Formula, Space group, System, Theory, Calculated band gap [eV], expt.
SSe6Zn7, "Imm2, orthorhombic", -, PBE+D3(BJ), 1.47, -
Al3PAs2, I-4m2, -, PBE+D4, 1.61, -
Sc2GaN3, Immm, at 5 GPa, GGA-PBEsol, 0.77, -
Co4Fe2MnNi5, "Pmmm, orthorhombic", -, DFT-LDA, 0.00, -
GeN4Si2, "P21/m, monoclinic", "(010) biaxial strain, ε∥ = +1%, ε⊥ = 0", revPBE, 3.61, -
C14 Al2Hf, "P63/mmc, hexagonal", "(0001) biaxial strain, ε∥ = +3%, ε⊥ = 0", GGA-PBEsol, 0.00, -
AlInN8Sc2Y4, "Pm, monoclinic", -, HSE, 1.62, -
ilmenite-type MgO3Si, -, -1% (0001) biaxial strain, GW (G₀W₀@PBEsol), 8.60, "unstrained MgO3Si (enstatite, Pbca): band gap 8.8 eV (300 K, normal-incidence specular reflectance)"